{"compound": "NiCo4Fe3", "space_group": "Amm2, no. 38", "method": "GGA-PBEsol", "average bond length from Ni to its 12 closest atoms [Å]": 2.471}